Rh2NiZn4 in I4/mmm, gallium substituting for zinc, site fraction 1/16
functional: DFT-r2SCAN
ΔE_sub: -0.61 eV

rutile-type IrO2, calcium substituting for iridium, site fraction 1/8
functional: BEEF-vdW
ΔE_sub: -3.62 eV

AlAs, iron substituting for aluminum, site fraction 1/27
functional: MACE-MPA-0 (machine-learned potential)
ΔE_sub: 1.96 eV

TaTe4 in C2/c, rhodium substituting for tantalum, site fraction 1/6
functional: DFT-HSE06
remark: doubtful: it includes the strain energy of another functional's geometry
ΔE_sub: 1.92 eV

CrN in I4/mmm, titanium substituting for chromium, site fraction 1/16
functional: DFT-HSE06
remark: doubtful: it includes the strain energy of another functional's geometry
ΔE_sub: -1.73 eV

NiAs-type BaO in P63/mmc, calcium substituting for barium, site fraction 1/18
functional: DFT-HSE06
ΔE_sub: -0.08 eV

ZnGaNO in Pca21, As substituting for N, 1 in 8
functional: DFT (LDA)
remark: doubtful: it includes the strain energy of another functional's geometry
ΔE_sub: 2.81 eV

Sn2Si5Ge7 in P1, C substituting for Ge (site 2 of 7), 1 in 14
functional: DFT-r2SCAN
ΔE_sub: 1.31 eV